Calculated properties

With LAK on r2SCAN geometries, we obtain for an O atom (bonded to 1 In and 2 Ga; 2.59 Å from the defect) at interstitial H (charge +1; as a hydroxyl; nearest metals Zn at 2.3 Å, Ga at 2.4 Å, In at 2.5 Å, In at 2.8 Å and Zn at 3.0 Å) in a-InGaZnO4 model prepared by cooling at 3 K/ps (remark: such values missed their lab check; a learned potential made the glass; includes a lasting rearrangement of the glass) a ¹⁷O quadrupole coupling constant (C_Q) of 5.45 MHz.